{"formula": "amorphous Ga-Zn-O with Ga:Zn = 2:1", "case": "Ga atom (neighbours O at 1.80, 1.81, 1.90 and 1.96 Å; nearest metal Zn at 2.89 Å; 4.81 Å from the defect) at an O vacancy (charge +1; the missing O was bonded to 2 Ga and 1 Zn; nearest metals Ga at 1.7 Å, Zn at 2.3 Å, Ga at 3.1 Å, Ga at 3.3 Å and Ga at 3.4 Å)", "xc": "HSE06 on r2SCAN geometries", "remark": "not checked against measurements; a learned potential made the glass; it may ionize in a larger cell; this method's Ga and In couplings were 30 to 70% too small in two measured radicals; the isotropic part lacks core polarization; this form is never the stable one in HSE06", "isotropic ⁶⁹Ga hyperfine coupling [MHz]": 56.9, "principal ⁶⁹Ga hyperfine value (smallest in size) [MHz]": 55.6, "principal ⁶⁹Ga hyperfine value (middle in size) [MHz]": 55.9, "principal ⁶⁹Ga hyperfine value (largest in size) [MHz]": 59.0}
{"formula": "amorphous 2:3:1 indium-gallium-zinc oxide", "case": "Ga atom (neighbours O at 1.84, 1.85 and 1.86 Å; H at 1.56 Å; nearest metal Ga at 3.13 Å; 1.56 Å from the defect) at an O vacancy holding two H (charge 0; as two H on metals; the missing O was bonded to 1 In and 2 Ga; nearest metals Ga at 2.0 Å, In at 2.1 Å, Ga at 2.5 Å, In at 3.0 Å and Ga at 3.4 Å)", "xc": "r2SCAN ΔSCF", "remark": "not checked against measurements; a learned potential made the glass", "core-level Ga 2p binding-energy shift (relative to its element's mean in the defect-free film) [eV]": -0.37}
{"formula": "reaction [Ge(OH)6]²⁻ + C2H5NO2 ⇌ [Ge(C2H3NO2)(OH)4]²⁻ + 2 H2O in aqueous solution", "case": "ligand, in any protonation state: acetohydroxamate", "xc": "ωB97M-V/C-PCM//B3LYP-D4 with no outer waters", "remark": "not checked against measurements, and ωB97M-V/SMD's mean absolute error on binding constants is 9.3 log units", "log10 of the equilibrium constant at 25 °C": 10.6}
{"formula": "Ir(acac)(CO)2* → Ir(CO)2* + acac* on Ir(211) with 7.7 NH nm⁻² preadsorbed", "case": "1.82 nm² cell, acac: acetylacetonate", "xc": "RPBE//rev-vdW-DF2", "energy of the transition state relative to the gas-phase reactant [eV]": 1.05, "energy of the transition state less that on the clean surface, both relative to the gas [eV]": 3.10}